DFT results

We ran PET-OMat-S (machine-learned potential) on Cd2CrO4 (I4/mmm) (remark: without LO-TO splitting) and found that its ω_max(Γ) is 649 cm⁻¹.
We ran PET-OMat-S (machine-learned potential) on InAlN2 (Pmc21) (remark: without LO-TO splitting) and found that its ω_max(Γ) is 693 cm⁻¹.